{"compound": "aqueous [Ru(NH3)(H2O)5]²⁺ ion", "system": "octahedral coordination, spin singlet", "method": "ωB97M-V/SMD//B3LYP-D4 with no outer waters", "ruthenium–ammonia Wiberg bond order": 0.44, "minimum ruthenium–water Wiberg bond index": 0.24, "largest Ru–O(water) Wiberg bond index": 0.29}